CuLa2As2 (P63/mmc); r2SCAN; mass density: 6.65 g/cc; signed distance to the hull of all other phases (positive above): 87 meV atom⁻¹; cohesive energy of the solid: 4.88 eV/atom; DOS at EF: 0.41 per eV per atom